Within r²SCAN+U, RuNiF₆ [R3̄] is found to have a single-axis rms displacement u_rms (Ni, 0 K) of 0.041 Å, a single-axis rms displacement u_rms (Ru, 0 K) of 0.033 Å and a single-axis rms displacement u_rms (F, 0 K) of 0.062 Å.
Zn₄TeSe₃ [R3m] was studied in HSE06 + SOC, where its undoped Seebeck coefficient α at 900 K (scattering rate ∝ DOS) equals -662 uV/K.
Within r²SCAN+U, VCaSi₂O₇ [C2] (remark: without LO-TO splitting) is found to have a highest Γ-point phonon frequency of 989 cm-1.
Holes in AgBS2 [R3c] was studied in HSE06 + SOC, where its thermopower S with 1e+18 carriers/cm³ at 600 K equals 683 uV/K, its thermopower S with 1e+19 carriers/cm³ at 600 K equals 485 uV/K, its thermopower S with 1e+20 carriers/cm³ at 600 K equals 287 uV/K and its thermopower S with 1e+21 carriers/cm³ at 600 K equals 101 uV/K.
CdCu₂SiSe₂S₂ [C2] was studied in DFT-r2SCAN, where its heat capacity per unit mass at constant volume and 298 K equals 0.371 J/(g K).
Sn2Nb2O7 [C2/m] was studied in DFT-r2SCAN, where its position of the strongest Raman peak equals 763 cm-1, its Raman peak area percent (strongest line) equals 49, its scattering efficiency of the most intense Raman band equals 3000 ×10⁻⁹ per cm per sr, its total Raman efficiency S_tot equals 6100 ×10⁻⁹ per cm per sr and its isotropic average of the electronic dielectric tensor equals 5.75.
AlCl3 [C2/m] (at 300 K) was studied in r²SCAN+rVV10, where its median phonon group velocity (heat-carrying modes, minimum-κ direction) equals 1.7 km/s and its median lifetime of the phonons responsible for heat conduction along the hardest heat-flow direction equals 14 ps.
Positive charge carriers (holes) in SnAg₂BaS₄ [I222] was studied in r²SCAN + SOC (remark: The undoped crystal's own electrons and holes change the coefficient by 10 μV/K or more up to 10¹⁸ per cm³ at 900 K, and the second set's often at heavier doping and lower temperature too. Those values hang on the gap, and on giving electrons and holes the same relaxation time. r2SCAN usually makes a gap too narrow. HSE06 gives these bands a gap of 1.38 eV), where its thermopower S with 1e+18 carriers/cm³ at 300 K equals 405 uV/K, its thermopower S with 1e+19 carriers/cm³ at 300 K equals 214 uV/K and its thermopower S with 1e+20 carriers/cm³ at 300 K equals 70 uV/K.
Gd₂Si₂O₇ [P1̄] was studied in r²SCAN and HSE06, where its ε(0) equals 13.4.
PtCuBiS₃ [P2₁2₁2₁] was studied in DFT-r2SCAN, where its elastic constant C11 equals 81.0 GPa, its elastic constant C12 equals 51.9 GPa, its elastic constant C13 equals 65.4 GPa, its elastic constant C22 equals 109 GPa, its elastic constant C23 equals 60.5 GPa and its elastic constant C33 equals 115 GPa.
Within r²SCAN+U, GaFeMgO₄ [Imma] is found to have an average second-order on-site IFC of Mg atoms of 195 N/m, an average second-order on-site IFC of Fe atoms of 267 N/m, an average second-order on-site IFC of Ga atoms of 269 N/m and an average second-order on-site IFC of O atoms of 214 N/m.
Within DFT-r2SCAN, CuBaF₄ [Cmc2₁] (calculated at 300 K) is found to have a phonon frequency below which 50% of the heat is carried for a grain size of 100 nm of 50 cm-1 and a phonon frequency below which 90% of the heat is carried for a grain size of 100 nm of 274 cm-1.
Within DFT-r2SCAN, Pd₂TbGe₂ [I4/mmm] is found to have a percent expansion of the a axis for 1% volume expansion of 0.41 and an axial strain εc (%) at a volume strain of 1% of 0.18.
Within HSE06 + SOC, n-type conduction in La₆Ge₃S₁₄ [P3] is found to have a thermopower S with 1e+18 carriers/cm³ at 900 K of -642 uV/K, a thermopower S with 1e+19 carriers/cm³ at 900 K of -444 uV/K, a thermopower S with 1e+20 carriers/cm³ at 900 K of -248 uV/K and a thermopower S with 1e+21 carriers/cm³ at 900 K of -80 uV/K.
N-type conduction in Sr₃P₄ [Fdd2] was studied in r²SCAN + SOC (remark: The undoped crystal's own electrons and holes change the coefficient by 10 μV/K or more up to 10¹⁸ per cm³ at 900 K, and the second set's often at heavier doping and lower temperature too. Those values hang on the gap, and on giving electrons and holes the same relaxation time. r2SCAN usually makes a gap too narrow. HSE06 gives these bands a gap of 1.49 eV), where its thermopower S with 1e+18 carriers/cm³ at 600 K equals -633 uV/K, its thermopower S with 1e+19 carriers/cm³ at 600 K equals -436 uV/K, its thermopower S with 1e+20 carriers/cm³ at 600 K equals -250 uV/K and its thermopower S with 1e+21 carriers/cm³ at 600 K equals -92 uV/K.
PbSb2O6-type SrSb2O6 [P-31m] (at 600 K) was studied in DFT-r2SCAN, where its a-axis lattice thermal conductivity of a single 100 nm grain equals 5.0 W m-1 K-1, its intragranular κ_lat along the b axis (grain size 100 nm) equals 5.0 W m-1 K-1 and its intragranular κ_lat along the c axis (grain size 100 nm) equals 1.9 W m-1 K-1.